Computed values

Calculations on a Cl atom (in ClMoO2; bonded to Mo) of the adsorbed product of the step MoO2Cl2 → MoO2Cl* + Cl* on clean (111) surface of gold (coverage 0.86 per nm²) with r2SCAN+rVV10 (remark: the real surface's full reconstruction is left out; the product may have lower forms) yield a d(Cl–Mo) of 2.26 Å and a vertical distance above the highest heavy atom of the adsorbate-free surface of 3.5 Å.
Calculations on a Cl atom (bonded to Mo, and to 2 Co of the surface; one of 2 alike) of intact adsorbed MoOCl4 on bare Co(0001) (coverage 1.19 per nm²) with r2SCAN+rVV10 (remark: at best metastable, as a reacted form is lower) yield a d(Cl–Mo) of 2.50 Å, a length of the shortest bond from chlorine to surface cobalt of 2.42 Å, a length of the longest bond from chlorine to surface cobalt of 2.47 Å and a vertical distance above the highest heavy atom of the adsorbate-free surface of 2.2 Å.